We ran r2SCAN on As6 Co1 La3 Pd5 Sr3 (P31m, #157) and found that its mean atomic volume is 22.9 Å³ per atom.
When a (001)-oriented ordered Na$_{0.5}$Li$_{1.5}$HgO$_{2}$ surface (Pm, #6) is calculated with r2SCAN, the surface energy per unit area is 0.46 J/m^2.
When Bi4 Ge1 Hg2 (P$\bar{4}$2m, #111) is calculated with r2SCAN+rVV10, the volumetric mass density is 9.29 g/cm^3, the decomposition energy (negative if stable) is 212 meV/atom, the cohesive energy per atom is 2.04 eV/atom and the DOS(E$_{F}$) is 0.22 per eV per atom.
When a (0001)-oriented Cd1 Sb2 Se1 Sn1 Zn1 surface (P3m1, #156) is calculated with r2SCAN+rVV10, the surface energy per unit area is 0.35 J/m^2.
We ran r2SCAN on Ga2 Hf1 N5 Ta1 (Pmn2$_{1}$, #31) and found that its calculated smallest valence-to-conduction band separation at the same k-point is 2.33 eV.
We ran HSE06 fit to orders, Monte Carlo on O5 Ti2 V1 (Cc, #9) (transition: Néel) and found that its T_N (HSE06, fit to magnetic configurations) is 68 K.
We ran r2SCAN+rVV10 on Mg1 Se3 Zr1 (P2$_{1}$/m, #11) and found that its calculated band gap E$_{g}$ is 0.70 eV.
When O6 Si1 W2 (C2/m, #12) is calculated with r2SCAN+rVV10, the mean atomic volume is 12.7 Å³ per atom.
We ran r2SCAN+U on Ga1 O5 Sc2 Ti1 (Cm, #8) and found that its enthalpy of formation is -3.25 eV/atom.
When N1 O5 P1 (P2$_{1}$, #4) is calculated with r2SCAN+rVV10, the volumetric mass density is 2.53 g/cm^3, the decomposition energy (negative if stable) is 17 meV/atom and the cohesive energy per atom is 4.40 eV/atom.
We ran r2SCAN+rVV10 on Bi1 Mo3 (C2/m, #12) and found that its magnetic moment is 0.00 μ_B/atom.
When CuMoO3 (C2/c) is calculated with r2SCAN+rVV10, the mean atomic volume is 11.6 Å³ per atom.
When Ge5 O12 Si1 (P$\bar{1}$, #2) is calculated with r2SCAN, the bulk modulus is 263 GPa.
When Y$_{2}$Si$_{3}$O$_{3}$N$_{4}$ melilite is calculated with r2SCAN, the enthalpy of formation is -2.34 eV/atom.
When B2 P2 Zr1 (P$\bar{6}$m2, #187) is calculated with r2SCAN, the shear modulus of elasticity is 95 GPa and the elastic modulus is 235 GPa.
When AlNbO$_{4}$ (aluminum niobate) (P2/c, #13) is calculated with r2SCAN, the enthalpy of formation is -2.98 eV/atom.
We ran r2SCAN on CuMgOF2 (P2/m) and found that its mean atomic volume is 10.7 Å³ per atom.
When NiFe2O4 (Imma) is calculated with r2SCAN+U, the volumetric mass density is 5.28 g/cm^3 and the decomposition energy (negative if stable) is 24 meV/atom. When NiFe2O4 (spinel, Fd-3m) is measured, the density is 5.38 g/cm³ (X-ray density).
We ran r2SCAN on a (11$\bar{2}$0)-oriented Al5 Mn2 surface (P6$_{3}$/mmc, #194) and found that its work function φ is 4.12 eV.
We ran the RPA on the bulk modulus (on r2SCAN's orbitals) on Ca1 Y4 Zn5 (P4/mmm, #123) and found that its bulk modulus in the random-phase approximation is 58 GPa.
We ran r2SCAN on Ag7 F27 Fe3 Ga1 O3 Zn7 (P3, #143) and found that its magnetisation μ₀M with spins free to rotate is 0.00 T and its stabilisation of the most favourable collinear or non-collinear magnetic structure with respect to FM is 311 meV per magnetic atom.
We ran r2SCAN on a (110)-oriented Co1 La2 N2 surface (I4/mmm, #139) and found that its work function φ is 2.19 eV.
When IrS2 (Fd-3m) is calculated with r2SCAN+rVV10, the volumetric mass density is 7.39 g/cm^3, the cohesive energy per atom is 4.88 eV/atom and the DOS(E$_{F}$) is 1.154 per eV per atom. In the lab, IrS2 (Pnma) shows a density of 8.43 g/cm³ (298 K) and a cohesive energy of 4.77 eV per atom.
When Ni4 Pt3 (R3, #146) is calculated with r2SCAN, the maximum magnetic moment on an individual atom is 0.93 μB, the J$_{s}$ is 0.58 T, the magnitude of the spin polarization at the Fermi level is 74 % and the min(E$_{non}$-FM) − E$_{FM}$ is 68 meV per magnetic atom.
When the (331) surface of WRe (Fd-3m) is calculated with r2SCAN, the surface energy per unit area is 3.40 J/m^2.
When C2 Hf1 N5 Sc1 (P2$_{1}$/m, #11) is calculated with r2SCAN+rVV10, the magnetic moment is 0.00 μ_B/atom.
When C1 Cr3 N2 (Immm, #71) is calculated with r2SCAN, the maximum magnetic moment on an individual atom is 2.17 μB, the J$_{s}$ is 0.00 T, the magnitude of the spin polarization at the Fermi level is 0.00 % and the min(E$_{non}$-FM) − E$_{FM}$ is -131 meV per magnetic atom.
We ran r2SCAN+rVV10 on Be(SCN)2 (C2) and found that its mean atomic volume is 14.7 Å³ per atom.
We ran r2SCAN+rVV10 on Au1 Cu1 Ge1 Se3 (Iba2, #45) and found that its calculated smallest valence-to-conduction band separation at the same k-point is 0.86 eV.
When Ge1 Sb2 Se7 (P2$_{1}$/c, #14) is calculated with r2SCAN+rVV10, the enthalpy of formation is -0.21 eV/atom.
When Li1 P8 Sc1 (P$\bar{1}$, #2) is calculated with r2SCAN, the mean atomic volume is 19.7 Å³ per atom.
We ran r2SCAN on a (101)-oriented Hf1 Mn1 P1 surface (Pnma, #62) and found that its surface energy per unit area is 2.17 J/m^2.